{"compound": "Mg₂Cu₃Ge", "space_group": "#194", "method": "DFT (r2SCAN)", "Cu 3d orbital occupancy per atom": 9.8, "E_F-referenced center of mass of the occupied Cu 3d partial DOS [eV]": -3.53, "Ge 4s orbital occupancy per atom": 1.6, "E_F-referenced center of mass of the occupied Ge 4s partial DOS [eV]": -9.25, "Ge 4p orbital occupancy per atom": 4.0, "E_F-referenced center of mass of the occupied Ge 4p partial DOS [eV]": -3.84}
{"compound": "CaLaAg4Si4", "space_group": "P4/mmm", "method": "DFT (r2SCAN)", "La 5d orbital occupancy per atom": 2.3, "E_F-referenced center of mass of the occupied La 5d partial DOS [eV]": -2.60, "La 4f orbital occupancy per atom": 0.2, "E_F-referenced center of mass of the occupied La 4f partial DOS [eV]": -1.90, "Ag 4d orbital occupancy per atom": 9.7, "E_F-referenced center of mass of the occupied Ag 4d partial DOS [eV]": -5.43}